Computed values

r2SCAN0 predicts that Re2LuPr2CsO12 (space group R-3, no. 148) (remark: 4f levels left out) has a theoretical minimum direct band gap of 5.31 eV.
HSE06, on the structure from r2SCAN+U+rVV10 predicts that CaCu2O3 (space group Pmmn) has an electronic contribution to the dielectric constant of 4.75.
r2SCAN gives PtLi3Ge2 (space group P-3m1, no. 164) a density of 7.15 g/cm³, a cohesive energy per atom of 3.53 eV/atom and a D(EF) of 0.177 per eV per atom.
r2SCAN gives KSe3 (space group C2/m, no. 12) a bulk modulus B0 of 14 GPa.
r2SCAN predicts that ordered Hf0.5Zr0.5O2 (space group P-1, no. 2) has an average volume per atom of 11.7 Å³ per atom.
RPBE against the same mixture predicts that WHfRbCsB2O9 (space group P2_1, no. 4) (compare: mixture) has an energy above the competing-phase mixture (RPBE) of -24 meV per atom.
r2SCAN gives OsRuRe2 (space group P-6m2, no. 187) a TDDFT reflectance at 58.4 nm of 44.8 %, a TDDFT reflectance at 30.4 nm of 0.65 %, an inverse absorption coefficient α⁻¹ at 58.4 nm from time-dependent density functional theory of 3.8 nm and an inverse absorption coefficient α⁻¹ at 30.4 nm from time-dependent density functional theory of 26.3 nm.
r2SCANh predicts that MnV5O12 (space group Pm) has a theoretical energy band gap of 1.31 eV.
r2SCAN gives BiLa6O12 (space group R-3, no. 148) an average volume per atom of 16.6 Å³ per atom.
r2SCAN gives Be3ZnO4 (space group I-42m, no. 121) a density of 4.10 g/cm³, an energy above the convex hull of competing phases of 83 meV per atom and a cohesive energy per atom of 5.59 eV/atom.
Boltzmann equation in PET-MAD, on a structure that the potential relaxed and DFT didn't predicts that MgBeSe2 (space group I-42d) (temperature: 300) has a relative coherence contribution to the lattice thermal conductivity at 300 K (BTE, machine-learned potential) of 0.79 %, a 4ph share of the total scattering rate of heat-carrying phonons at 300 K (phonon BTE with an ML potential) of 7.5 %, a phonon mean free path at 50% cumulative lattice thermal conductivity at 300 K (BTE, machine-learning potential) of 119.6 nm, a BTE-calculated a-axis lattice thermal conductivity κL at T = 300 K using a machine learning potential (MLP) of 21.19 W/m-K, a MLIP-BTE κl ∥ b at 300 K of 21.19 W/m-K and a κL along c at 300 K (MLIP-BTE) of 18.47 W/m-K.
r2SCAN gives LaSbSiO6 (space group P-6c2) a shear modulus G of 63 GPa and a Young's modulus of elasticity of 168 GPa.